crystal & case & method & remark & Γ$_{H2O}$ [H2O per nm²] \\
\hline
(011) surface of centrosymmetric orthorhombic HfO$_2$ (Pbcn) & Δμ$_w$ = -1.5 eV relative to an isolated H2O molecule at 0 K, most stable of the terminations sampled & r²SCAN+rVV10 & not checked against measurements & 5.3 \\